DFT results

1. clean NiSi(010) (Pnma setting, b the shortest axis), S atom (bonded to 2 H, and to 2 Ni of the surface) of intact adsorbed H2S, coverage 0.89 per nm²: r²SCAN on r²SCAN+rVV10 geometries (remark: the thin slab distorts; the surface is metastable, as it has a lower form; at best metastable, as a reacted form is lower; a bond of the surface opens) Bader effective charge of sulfur in the ground state -0.01 e, atoms-in-molecules (AIM) charge on S with the core vacancy present and its charge counted -0.22 e, adsorbate's uptake of Bader electrons in response to core ionisation (overstates the charge transfer) 0.76
2. HF-induced Si-Si cleavage of the SiGeSn model cluster Si(SiH₃)(SnH₃)(OH)-SiH₃ in water, 3 further explicit waters, etchant at 1 mol/L, associative path: ωB97M-V/SMD//B3LYP-D4 (remark: this method missed its lab check; the change with temperature is unreliable; a structure keeps a stray imaginary mode) activation free energy at 80 °C (largest rise from the reactants or any earlier minimum) 104.1 kJ/mol, log10 of the Eyring rate constant per bond (s⁻¹) at 80 °C and 1 M etchant -2.5